Task: estimate the r²SCAN on a learned potential's paths result for zinc vacancy migration in RuZnO₄ (P2/c) (ion charge: 2, path: the easiest that leads in all three directions).
Answer: activation energy for migration in all three dimensions 1.99 eV

Task: estimate the r²SCAN on a learned potential's paths result for niobium vacancy migration in Nb₂C (diniobium carbide) (P3̄m1) (path: the easiest that leads in all three directions).
Answer: activation energy for migration in all three dimensions 4.48 eV

Q: What does r²SCAN on a learned potential's paths give for copper interstitial migration in TiZrCuSe₄ (Imma) (path: the easiest that leads in all three directions)?
A: The activation energy for migration in all three dimensions is 0.31 eV.

Task: estimate the r²SCAN on a learned potential's paths result for zinc vacancy migration in monoclinic zinc molybdate (ion charge: 2, path: the easiest that leads in all three directions).
Answer: activation energy for migration in all three dimensions 1.69 eV

Task: estimate the r²SCAN on a learned potential's paths result for gadolinium vacancy migration in weberite-type NbGd₃O₇ (C222₁) (ion charge: 3, path: the easiest that leads in all three directions).
Answer: activation energy for migration in all three dimensions 2.42 eV

Task: estimate the r²SCAN on a learned potential's paths result for aluminum vacancy migration in Al₅W (P6₃22) (path: the easiest that leads in all three directions).
Answer: activation energy for migration in all three dimensions 0.85 eV

Q: What does r²SCAN on a learned potential's paths give for Ni migration by the interstitial mechanism in Zr2Ni12P7 (P-6) (path: the easiest that leads in all three directions)?
A: The activation energy for migration in all three dimensions is 3.05 eV.

Q: What does r²SCAN on a learned potential's paths give for platinum vacancy migration in CrB-type PtZr (path: the easiest that leads in all three directions)?
A: The activation energy for migration in all three dimensions is 3.39 eV.

Task: estimate the r²SCAN+rVV10 on a learned potential's paths result for selenium interstitial migration in zinc-blende mercury selenide (F4̄3m) (path: the easiest that leads in all three directions).
Answer: activation energy for migration in all three dimensions 0.09 eV

Task: estimate the r²SCAN on a learned potential's paths result for S migration by the vacancy mechanism in La3FeAlS7 (P63) (charge: -2, path: the easiest that leads in all three directions).
Answer: activation energy for migration in all three dimensions 1.18 eV

Q: What does r²SCAN on a learned potential's paths give for iridium vacancy migration in Ir₂S₃ (iridium(III) sulfide) (Pbcn) (ion charge: 3, path: the easiest that leads in all three directions)?
A: The activation energy for migration in all three dimensions is 3.50 eV.

Task: estimate the r²SCAN+rVV10 on a learned potential's paths result for tellurium vacancy migration in Zr₅Te₆ (P3̄m1) (path: the easiest that leads in all three directions).
Answer: activation energy for migration in all three dimensions 2.49 eV

Task: estimate the r²SCAN on a learned potential's paths result for oxygen vacancy migration in Ti₈SrBa₇O₂₄ (I4mm) (ion charge: -2, path: the easiest that leads in all three directions).
Answer: activation energy for migration in all three dimensions 0.72 eV

Q: What does r²SCAN on a learned potential's paths give for Be migration by the interstitial mechanism in orthorhombic BeSiN2 (Pna21) (charge: 2, path: the easiest that leads in all three directions)?
A: The activation energy for migration in all three dimensions is 0.41 eV.

Task: estimate the r²SCAN on a learned potential's paths result for germanium vacancy migration in CrB-type YGe (path: the easiest that leads in all three directions).
Answer: activation energy for migration in all three dimensions 3.48 eV

Q: What does r²SCAN on a learned potential's paths give for oxygen vacancy migration in monoclinic zirconia (ion charge: -2, path: the easiest that leads in all three directions)?
A: The activation energy for migration in all three dimensions is 1.21 eV.

Task: estimate the r²SCAN+rVV10 on a learned potential's paths result for Cl migration by the vacancy mechanism in TlHg5Cl11 (C2/m) (charge: -1, path: the easiest that leads in all three directions).
Answer: activation energy for migration in all three dimensions 1.02 eV

Task: estimate the r²SCAN on a learned potential's paths result for S migration by the vacancy mechanism in Sc5GeS4 (I4/m) (path: the easiest that leads in all three directions).
Answer: activation energy for migration in all three dimensions 3.14 eV

Q: What does r²SCAN on a learned potential's paths give for chromium vacancy migration in Cr₅B₃ (I4/mcm) (path: the easiest that leads in all three directions)?
A: The activation energy for migration in all three dimensions is 2.44 eV.

Q: What does r²SCAN on a learned potential's paths give for magnesium vacancy migration in ordered Mg₀.₇₅Zn₀.₂₅O (Cm) (ion charge: 2, path: the easiest that leads in all three directions)?
A: The activation energy for migration in all three dimensions is 1.35 eV.

Task: estimate the r²SCAN on a learned potential's paths result for magnesium interstitial migration in SnIrMg₂ (P6₃/mmc) (path: the easiest that leads in all three directions).
Answer: activation energy for migration in all three dimensions 2.02 eV

Task: estimate the r²SCAN on a learned potential's paths result for oxygen vacancy migration in RuInO₄ (P2₁/c) (ion charge: -2, path: the easiest that leads in all three directions).
Answer: activation energy for migration in all three dimensions 1.78 eV